First-principles data

Formula	Symmetry	System	Method	Remark	Result
amorphous In-Ga-Zn oxide (In:Ga:Zn = 3:2:1)	-	In atom (bonded to 6 O; 3.99 Å from the defect) at an O vacancy holding two H (charge 0; as two H on metals; the missing O was bonded to 2 In and 1 Zn; nearest metals In at 2.0 Å, Zn at 2.3 Å, In at 2.4 Å, Ga at 2.8 Å and Ga at 3.4 Å)	LAK on r²SCAN geometries	such values missed their lab check, which had only other elements; a learned potential made the glass	C_Q(¹¹⁵In) 271 MHz
the gas-phase reaction PdCp(allyl) + HF → PdCpF + propene	-	-	transition-state theory on ωB97M(2)//PBE0-D3(BJ)	not checked against measurements; the saddle lies below the separated products; a ground state's spin is unsure; the products need a change of spin; the barrier from the reactants' complex may be much higher	common logarithm of the pseudo-unimolecular rate constant in s⁻¹ at 200 °C with the co-reactant at 100 Pa -7.9; common logarithm of the pseudo-unimolecular rate constant in s⁻¹ at 300 °C with the co-reactant at 100 Pa -6.0; common logarithm of the pseudo-unimolecular rate constant in s⁻¹ at 400 °C with the co-reactant at 100 Pa -4.7
ethylenediamine-promoted Si–O bond hydrolysis of the SiO2 cluster model Si(OSiH3)F2-OSiH3 in water	-	associative pathway, 3 additional explicit waters, etchant concentration 1 mol/L	ωB97M-V/SMD//B3LYP-D4	this method missed its lab check; in ωB97M-V/SMD it lies below a neighboring minimum, so is no barrier from that side	relative Gibbs energy of the third transition state (hydrogen transfer, 25 °C, separated reactants = 0) -19.2 kJ mol⁻¹
HfO2	-	O primary knock-on atom (PKA), monoclinic baddeleyite structure, axes a < b < c, β = 99°, bonded to 3 Hf, 192-atom cell at 0 K, kicked about 3° off the line of one of its bonds, away from that neighbour, 33° from pointing at a bonded neighbour, 112° from the c axis, on a line that passes 1.0 Å from the O atom 2.3 Å ahead, one trajectory after a recoil of 29.7 eV	r²SCAN molecular dynamics	-	PKA displacement at t = 312.86 fs 3.79 Å; PKA displacement at t = 470.36 fs 3.91 Å
amorphous In-Ga-Zn oxide (In:Ga:Zn = 1:3:2)	-	O atom (bonded to 1 In, 1 Ga and 1 Zn; 3.64 Å from the defect) at interstitial H (charge -1; as H on metal; nearest metals Zn at 1.7 Å, Zn at 1.7 Å, Ga at 2.8 Å, Ga at 3.0 Å and Ga at 3.4 Å)	HSE06 on r²SCAN geometries	such values missed their lab check; a learned potential made the glass; usually not the lowest form at this charge	¹⁷O quadrupole coupling C_Q (eQV_zz/h) 4.71 MHz
PtSi	Pnma	free-standing 0.54 nm thick (010) film, 3 atomic layers, 300 K, current along [100]	r2SCAN meta-GGA	not checked against measurements	Sharvin conductance per unit width 3.70 G₀/nm; ballistic conductance per unit cross-sectional area 0.528 ×10¹⁵ S/m²; ballistic conductance per unit area normalised by its bulk value 1.16; conductivity ratio σ/σ_bulk assuming equal, constant relaxation times 0.765
Ni_Ru defect 3.0 Å below the Ru(10-10) surface	-	-	RPBE on rescaled rev-vdW-DF2 geometries	the same calculation in rev-vdW-DF2 missed its lab check on pure metals	energy change on replacing one Ru with Ni (solid Ru and ferromagnetic solid Ni reservoirs) 0.42 eV; segregation energy E_seg with respect to the same type of site at a depth of 4.6 Å (negative if this site is favoured) 0.13 eV
Si-I	-	Si self-interstitial, ground-state structure at each charge state q	HSE06 hybrid DFT	-	hydrostatic strain-induced shift in formation energy for charge state q = -1 at ΔV/V = -1.5%, with E_F at the valence band maximum 99 meV; hydrostatic strain-induced shift in formation energy for charge state q = -1 at ΔV/V = +1.5%, with E_F at the valence band maximum -99 meV; strain-induced shift in formation energy for the lowest-energy defect orientation, uniaxial stress along [110], -1% strain, q = -1, E_F = E_VBM -110 meV
gas-phase reaction Al(CH3)3 + Si(NH2)4 → Al(NHSi(NH2)3)(CH3)2 + CH4	-	second reactant: a molecular model of an amino group; surface modeled: silicon nitride	ωB97M-V//ωB97X-D3(BJ)	-	Eckart tunnelling correction κ for the highest-energy TS at 100 °C 3.3; Eckart tunnelling correction κ for the highest-energy TS at 200 °C 2.1; Eckart tunnelling correction κ for the highest-energy TS at 300 °C 1.7; Eckart tunnelling correction κ for the highest-energy TS at 400 °C 1.5
dissociation of an isolated VH2 molecule into VH and H⁻ upon capture of a free electron	-	-	ωB97M-V//ωB97X-D3(BJ)	not checked against measurements	thermodynamic energy threshold E_thr at 0 K 1.78 eV
a-Si3N4 with 4.3 NH2/nm² and 4.3 NH/nm²	-	O atom (in C7H6O; bonded to C, and to Si of the surface) of reacted benzaldehyde (inserted into a surface Si-N bond), adsorption density 0.86 nm⁻²	r²SCAN on r²SCAN+rVV10 geometries	one small patch, and a learned potential made the glass; the surface is metastable, as it has a lower form; other products may be lower	ground-state partial charge on O from Bader analysis -1.39 e; Bader charge of O with the core hole (hole charge included) -0.80 e; Bader electrons gained by the adsorbate upon core-hole creation (overestimates the charge transfer) 0.29
alpha-quartz SiO2	P3221	H–C complex (H_{i}–C_{O}), charge 0, spin 1/2, about C1 symmetry, nucleus: O with 2 Si at 1.61 to 1.62 Å, 2.85 Å from the atom with the most spin	HSE06 hybrid DFT	-	¹⁷O isotropic hyperfine coupling constant -2.85 MHz; electron–nuclear dipolar coupling constant T for ¹⁷O (A∥ = A_iso + 2T) -3.53 MHz; ¹⁷O quadrupolar coupling constant C_Q -5.19 MHz; electric field gradient asymmetry parameter 0.25; local spin population from Voronoi analysis 0.020 electrons; N_p↑ − N_p↓ in the atom's PAW sphere 0.015 electrons
the transition state of the gas-phase oxidative addition CoCp(CO) + H2O → CoHCp(OH)(CO)	-	singlet path	ωB97X-D3(BJ)	-	modulus of the imaginary frequency ω‡ 1093 cm-1; q_Hirshfeld (first reactant fragment) 0.13 e
Si-terminated C54 TiSi2(010) with a flat, clean surface	-	cut with its top layer 0.62 Å above the next (Si) layer, primitive surface cell, with a the shortest axis and c the longest	PBEsol + Boltzmann transport	the same calculation in r2SCAN missed its lab check on pure metals	surface diffuseness 1 − p (0 = fully specular) 0.181; surface-scattering contribution to the resistivity–thickness product per surface, thick-film limit, averaged over current directions 3.52 μΩ cm nm; Δρ·d per surface, thick-film limit, I ∥ [100] 1.50 μΩ cm nm; Δρ·d per surface, thick-film limit, I ∥ [001] 5.53 μΩ cm nm; non-specularity 1 − p of electron scattering, unrelaxed geometry (0 if specular) 0.144; Δρ·d per surface, thick-film limit, p = 0 19.38 μΩ cm nm
T-phase (P42/nmc) HfO2 (101) film with 6 layers of metal ions and vacuum on both sides	-	indexed on a 3.6 × 3.6 × 5.2 Å cell, bare, doped with 1 Ti for Hf per 45 Å² cell, dopants in the outermost cation layer	r²SCAN on r²SCAN+rVV10 geometries	not checked against measurements; includes the doped film's leaving its phase	dopant solution energy (rutile TiO2 consumed, monoclinic HfO2 formed) -0.913 eV per Ti; E_vac offset change vs. undoped film (dopant-side face − far face) 2.42 eV
gaseous SiF3I⁻	-	doublet, anion of: trifluoroiodosilane	ωB97X-D3(BJ)	-	Si Hirshfeld charge 0.26 e; minimum Hirshfeld atomic charge q(F) -0.28 e; Hirshfeld charge of the most positive fluorine atom -0.26 e; I Hirshfeld charge -0.47 e; spin population (Hirshfeld) of the silicon atom 0.53; lowest integrated spin density on a single F atom (Hirshfeld partitioning) 0.03